Calculated properties

r²SCAN run on CsRhS2 in R-3m, No. 166 finished: mean electron effective mass = 0.42 m_e
revTPSS run on LaBrClI in Pm, 1 + 1 superlattice (remark: doubtful) finished: mean electron effective mass = 3.25 m_e